First-principles data

Q: What does RPBE give for a single Ni atom adsorbed on Pd(100) (remark: the same calculation in r2SCAN+rVV10 missed its lab check on metal adatoms; the slab's magnetism may be an artefact)?
A: The E_ad, free-atom reference (negative for exothermic adsorption) is -3.437 eV.

Task: estimate the PBEsol result for an adsorbed Co monomer on compressively strained Al(111) (3%, biaxial) (remark: the same calculation in r2SCAN+rVV10 missed its lab check on metal adatoms; the adatom is metastable, as it's lower once it enters or rearranges the surface; functionals disagree on its spin).
Answer: E_ad, free-atom reference (negative for exothermic adsorption) -4.197 eV

Q: What does PBEsol give for a single Co adatom on the Cu(111) surface alloy with 25 at.% Ag in the outermost layer (remark: the same calculation in r2SCAN+rVV10 missed its lab check on metal adatoms; the added element's arrangement is assumed)?
A: The E_ad, free-atom reference (negative for exothermic adsorption) is -3.480 eV.

Task: estimate the PBEsol result for a single Re adatom on Ir(100) (remark: the same calculation in r2SCAN+rVV10 missed its lab check on metal adatoms).
Answer: E_ad, free-atom reference (negative for exothermic adsorption) -7.644 eV